DFT results

Formula	Case	Theory	Remark	Result
TiO2 glass	reaction Ti-O + NH3 → Ti-NH2 + H-O of one molecule with one Ti-O bond, representative scissile bond of 1.92 Å, attacked Ti center 6-fold coordinated by O, departing O 3-fold by Ti, angled 97° and 155° from that bond	r2SCAN+rVV10	not checked against measurements; a learned potential made the glass; other bonds change too; the search is unsure in glasses with a metal	energy of the pre-reaction complex relative to the gas-phase molecule and the bare glass 1.54 eV
methylated amorphous SiO2 (a model of SiOCH), with 2.8 Si-CH3 and 1.4 OH per nm²	reaction HCOOH → CH2O2(CH3)* (in which the surface's Si-C bond parts, with what it took from the surface in brackets), 1.45 nm² cell	r2SCAN+rVV10	one patch of a glass that a learned potential made; the slab may have a lower form	O–Si separation at the saddle point for the bond that forms 1.80 angstrom; C-C separation at the saddle point (bond formed in the reaction) 1.97 angstrom; d_TS(Si–C) of the bond cleaved in the reaction 2.06 angstrom; lower limit on the imaginary-mode wavenumber at the TS 561 cm⁻¹
substitutional defect (O2)_N in an unsupported h-BN monolayer	-	r2SCAN+rVV10	the conduction band edge is a weakly bound state; such values missed their lab check	trap depth E_c − E_t (0/+) 5.46 eV; trap depth E_c − E_t (-/0) 3.38 eV
wz-AlN with a cation-site Er concentration of 50%	stress-free, Al24Er24N48 SQS supercell, one configuration	HSE06	not checked against measurements	lattice constant a 3.496 angstrom; c-axis lattice parameter 5.143 angstrom